Simulation summary

Calculations on a stack of two YCBr monolayers with r2SCAN+rVV10 (remark: this method failed a lab check: normal stiffness) yield an interlayer normal stiffness of 41.5 GPa/nm.